## bixbyite yttria, Rh on the Y site, substitutional site 8a, coordination number 6 with O ligands, mean bond length at the site 2.28 Å
HSE results
remark: this charge state isn't settled
shortest Rh–O bond length, q = +4: 1.94 angstrom
displacement of Rh from the lattice site in charge state +4: 0.00 angstrom
shortest Rh–O bond length, q = +3: 1.93 angstrom
displacement of Rh from the lattice site in charge state +3: 0.00 angstrom
shortest Rh–O bond length, q = +2: 1.99 angstrom
displacement of Rh from the lattice site in charge state +2: 0.00 angstrom

## rhombohedral indium gallium zinc oxide in R3m, Rh on the Zn site
HSE results
shortest Rh–O bond length, q = +3: 1.81 angstrom
displacement of Rh from the lattice site in charge state +3: 0.21 angstrom
shortest Rh–O bond length, q = +2: 1.89 angstrom
displacement of Rh from the lattice site in charge state +2: 0.22 angstrom
shortest Rh–O bond length, q = +1: 2.02 angstrom
displacement of Rh from the lattice site in charge state +1: 0.18 angstrom